[r2SCAN-D4//ωB97X-D3(BJ)] gas-phase dissociative electron attachment e⁻ + Ti(MeCp)H3 → TiH3⁻ + MeCp (remark: not checked against measurements): thermochemical threshold energy at 0 K = 2.81 eV
[r2SCAN-D4//ωB97X-D3(BJ)] gas-phase dissociative electron attachment e⁻ + TaF5(NCMe) → TaF4(NCMe)⁻ (rearranged) + F, NCMe: acetonitrile (remark: not checked against measurements): thermochemical threshold energy at 0 K = 3.36 eV
[B2GP-PLYP-D3(BJ)//ωB97X-D3(BJ)] gas-phase dissociative electron attachment e⁻ + SeCl(OSiMe3) → Se(OSiMe3)⁻ + Cl (remark: not checked against measurements): thermochemical threshold energy at 0 K = 0.59 eV
[CCSD(T)//ωB97X-D3(BJ)] gas-phase dissociative ionization e⁻ + V(NtBu)H3 → VH3 + NtBu⁺ (rearranged) + 2 e⁻ (remark: not checked against measurements; some of this molecule's thresholds have a large triples correction): thermochemical threshold energy at 0 K = 11.12 eV
[r2SCAN-D4//ωB97X-D3(BJ)] gas-phase dissociative ionization e⁻ + ScCp2(SiH3) → ScCp2 + SiH3⁺ + 2 e⁻ (remark: not checked against measurements): thermochemical threshold energy at 0 K = 10.68 eV
[ωB97M-V//ωB97X-D3(BJ)] gas-phase dissociative electron attachment e⁻ + SbMe2(OiPr) → SbMe(OiPr)⁻ + CH3 (remark: not checked against measurements): thermochemical threshold energy at 0 K = 1.49 eV
[CCSD(T)//ωB97X-D3(BJ)] gas-phase dissociative electron attachment e⁻ + LaCl3(OMe2) → LaCl2(OMe2)⁻ + Cl (remark: not checked against measurements; spin-contaminated): thermochemical threshold energy at 0 K = 4.75 eV
[PBE0-D3(BJ)//ωB97X-D3(BJ)] gas-phase dissociative electron attachment e⁻ + SbH2(OtBu) → SbH(OtBu)⁻ + H (remark: not checked against measurements): thermochemical threshold energy at 0 K = 1.40 eV
[PBE0-D3(BJ)//ωB97X-D3(BJ)] gas-phase dissociative ionization e⁻ + BMe2(dmae) → BMe2⁺ + dmae + 2 e⁻, dmae: 2-dimethylaminoethoxo (remark: not checked against measurements): thermochemical threshold energy at 0 K = 11.67 eV
[B2GP-PLYP-D3(BJ)//ωB97X-D3(BJ)] gas-phase dissociative electron attachment e⁻ + Sc(OH)(OEt)2 → Sc(OH)(OEt)⁻ + OEt (remark: not checked against measurements; a structure keeps a stray imaginary mode): thermochemical threshold energy at 0 K = 4.31 eV
[r2SCAN-D4//ωB97X-D3(BJ)] gas-phase dissociative ionization e⁻ + MgCp(CF3) → MgCp⁺ + CF3 + 2 e⁻ (remark: not checked against measurements): thermochemical threshold energy at 0 K = 9.31 eV
[r2SCAN-D4//ωB97X-D3(BJ)] gas-phase dissociative electron attachment e⁻ + SeMePh → SeMe + Ph⁻ (remark: not checked against measurements): thermochemical threshold energy at 0 K = 2.13 eV
[PBE0-D3(BJ)//ωB97X-D3(BJ)] the gas-phase dissociative ionization e⁻ + SbMe2(NEt2) → SbMe(NEt2)⁺ + CH3 + 2 e⁻ (remark: not checked against measurements): thermochemical threshold energy at 0 K = 8.60 eV
[B2GP-PLYP-D3(BJ)//ωB97X-D3(BJ)] the gas-phase ion-pair formation e⁻ + ZrPh(OMe)3 → ZrPh(OMe)2⁺ (rearranged) + OCH3⁻ + e⁻ (remark: not checked against measurements): thermochemical threshold energy at 0 K = 9.19 eV
[B2GP-PLYP-D3(BJ)//ωB97X-D3(BJ)] the gas-phase dissociative ionization e⁻ + MoF5(SMe) → MoF5 + SMe⁺ (rearranged) + 2 e⁻ (remark: not checked against measurements): thermochemical threshold energy at 0 K = 9.53 eV
[r2SCAN-D4//ωB97X-D3(BJ)] gas-phase dissociative ionization e⁻ + Cu(dmae)2 → Cu(dmae) + dmae⁺ (rearranged) + 2 e⁻, dmae: 2-dimethylaminoethoxo (remark: not checked against measurements): thermochemical threshold energy at 0 K = 8.82 eV
[ωB97M-V//ωB97X-D3(BJ)] gas-phase dissociative ionization e⁻ + FeCp(SiH3)(CO) → Fe(SiH3)(CO)⁺ (rearranged) + Cp + 2 e⁻ (remark: not checked against measurements; a ground state's spin is unsure; spin-contaminated): thermochemical threshold energy at 0 K = 10.70 eV
[PBE0-D3(BJ)//ωB97X-D3(BJ)] production of NiPr2⁻ plus VCl3 by dissociative attachment of a free electron to vapor-phase VCl3(NiPr2) (remark: not checked against measurements): thermochemical threshold energy at 0 K = 2.11 eV
[B2GP-PLYP-D3(BJ)//ωB97X-D3(BJ)] the gas-phase dissociative ionization e⁻ + P(SiMe3)Cl2 → P(SiMe3)Cl + Cl⁺ + 2 e⁻ (remark: not checked against measurements): thermochemical threshold energy at 0 K = 16.20 eV
[CCSD(T)//ωB97X-D3(BJ)] gas-phase dissociative ionization e⁻ + SbCl2(NEt2) → SbCl(NEt2)⁺ + Cl + 2 e⁻ (remark: not checked against measurements): thermochemical threshold energy at 0 K = 10.06 eV
[CCSD(T)//ωB97X-D3(BJ)] gas-phase dissociative electron attachment e⁻ + Mo(NtBu)F → Mo(NtBu)⁻ + F (remark: not checked against measurements; some of this molecule's thresholds have a large triples correction): thermochemical threshold energy at 0 K = 5.39 eV
[PBE0-D3(BJ)//ωB97X-D3(BJ)] gas-phase ion-pair formation e⁻ + Zr(OMe)4(PH3) → Zr(OMe)3(PH3)⁺ + OCH3⁻ + e⁻ (remark: not checked against measurements): thermochemical threshold energy at 0 K = 7.77 eV
[PBE0-D3(BJ)//ωB97X-D3(BJ)] the gas-phase dissociative electron attachment e⁻ + InMe2(iPr-amd) → InMe2⁻ + iPr-amd, iPr-amd: N,N'-diisopropylacetamidinato (remark: not checked against measurements): thermochemical threshold energy at 0 K = 2.45 eV
[CCSD(T)//ωB97X-D3(BJ)] gas-phase dissociative electron attachment e⁻ + Ru(CO)(PMe3) → Ru(CO)⁻ + PMe3 (remark: not checked against measurements; some of this molecule's thresholds have a large triples correction; a ground state's spin is unsure; spin-contaminated): thermochemical threshold energy at 0 K = 0.73 eV